Computed values

Compound & Space group & Functional & Absorption cross section per unit volume of a small sphere in water from 400 to 700 nm [μm²/μm³] & Absorption cross section per unit volume of a small sphere in water from 700 to 1350 nm [μm²/μm³] \\
\hline
Y6Pd5Pt & Cmmm & DFT (r2SCAN) & 33 & 8.2 \\
Pd₁₂Sn₃Bi & #123 & DFT (r2SCAN) & 13 & 2.6 \\
BaCa₂Ge₄ & #71 & DFT (r2SCAN) & 11 & 10 \\
Y₂Zn₃ & #71 & DFT (r2SCAN) & 27 & 5.3 \\